DFT results

Task: estimate the r²SCAN+rVV10 result for CaIn2SnN4 (space group Pmn21).
Answer: ΔEf -0.39 eV atom⁻¹

Q: What does r2SCAN give for LaIn2 (space group Imma)?
A: The maximum local moment m_max is 0.16 μ_B, the magnetic polarization J is 0.05 T, the Fermi-level spin polarization magnitude is 3 % and the energy gain of the FM state over the most stable alternative spin configuration is 17 meV per magnetic atom.

Task: estimate the r²SCAN+rVV10 result for Mo2CCl2 (space group P-3m1).
Answer: maximum local moment m_max 0.77 μ_B, magnetic polarization J 0.00 T and energy gain of the FM state over the most stable alternative spin configuration -56 meV per magnetic atom

Q: What does r2SCAN give for Ti2AgC (space group P-3m1)?
A: The ΔEf is -0.54 eV atom⁻¹.

Q: What does r2SCAN give for La5Th3Ti4N14 (space group P4mm)?
A: The shear modulus G is 85 GPa and the Young's modulus is 218 GPa.

Q: What does r2SCAN give for TaW3B4 (space group Imm2)?
A: The crystallographic density Dx is 15.29 g/cc, the energy relative to competing phases is 1 meV per atom, the E_coh is 7.57 eV atom⁻¹ and the density of states at the Fermi energy is 0.30 per eV per atom.

Q: What does r²SCAN+rVV10 give for RbLi2Te (space group R3m)?
A: The weighted surface energy γ̄ (Wulff shape) is 0.26 J m-2, the surface area fraction of the dominant form on the equilibrium crystal shape is 36 %, the flatness of the equilibrium crystal habit is 1.29, the elongation of the equilibrium crystal habit is 1, the equilibrium crystal shape (ECS) sphericity Ψ is 0.94 and the ΔEf (5 nm particle) is -0.705 eV atom⁻¹.

Q: What does r2SCAN give for La3CuSnSe3 (space group Cc)?
A: The calculated energy band gap is 0.52 eV.

Q: What does r2SCAN give for the (101) face of W2AlSi3 (space group P4mm)?
A: The surface energy γ is 2.48 J m-2.

Q: What does HSE06 give for Li2SiN2 (space group I-42d)?
A: The calculated energy band gap is 5.80 eV.

Q: What does r2SCAN give for the (100) face of HgGa2O4 (space group Fd-3m)?
A: The ionization potential (IP) is 6.06 eV.

Q: What does r²SCAN+rVV10 give for NbOBr3 (niobium(V) oxybromide) (space group P-421m)?
A: The crystallographic density Dx is 4.45 g/cc, the energy relative to competing phases is -14 meV per atom and the E_coh is 4.38 eV atom⁻¹.

Task: estimate the r2SCAN result for Zr3TiC4 (space group Pm-3m).
Answer: net magnetic moment μ 0.00 μB per atom

Task: estimate the r2SCAN result for MoReN (space group Pnnm).
Answer: net magnetic moment μ 0.00 μB per atom

Q: What does the study of a defect in HSE06 (with r²SCAN+rVV10's lattice and size correction) give for F on O's site in SeO3 (space group R-3)?
A: The dopant donor ionisation energy from the conduction-band edge calculated with HSE06 is 1.40 eV, the defect acceptor charge transition level (CTL) relative to EV from the HSE06 hybrid functional is 3.26 eV and the deepest defect transition level measured from the nearer of the VBM and CBM (HSE06) is 1.40 eV.

Task: estimate the r2SCAN result for Ba6Ti3Te2O18 (space group R-3m).
Answer: crystallographic density Dx 6.38 g/cc and E_coh 5.62 eV atom⁻¹